Calculated properties

## ordered Hf₀.₂₅Zr₀.₇₅O₂ [I4̄2m], Cr replacing Hf (Cr_Hf)
HSE06 results
charge-state transition level (−/2−) referenced to the VBM: 4.38 eV
charge-state transition level (−/2−) under the CBM: 1.46 eV
charge-state transition level (2−/4−) referenced to the VBM: 5.68 eV
charge-state transition level (2−/4−) under the CBM: 0.16 eV

## BiCa₂GaO₆ [P2₁/c], Li replacing Ca (Li_Ca)
DD-RSH-CAM results
charge-state transition level (3+/0) referenced to the VBM: 1.68 eV
charge-state transition level (3+/0) under the CBM: 1.93 eV
charge-state transition level (0/−) referenced to the VBM: 1.83 eV
charge-state transition level (0/−) under the CBM: 1.78 eV